Computed values

monoclinic O2Zr, germanium–magnesium complex (Ge_Zr–Mg_Zr), charge -1, spin 1/2, about C1 symmetry, nucleus: Zr with 7 O at 2.09 to 2.21 Å, 3.12 Å from the atom with the most spin by r2SCAN on HSE06 geometries (remark: this charge is never the stable one) -> ⁹¹Zr quadrupole coupling constant C_Q -22.9 MHz, net spin within the atom's Voronoi cell -0.005 electrons